SrNiSi (P213); SevenNet-0 (machine-learned potential) (remark: without LO-TO splitting); highest phonon wavenumber at q = 0 (without LO–TO splitting) 315 cm-1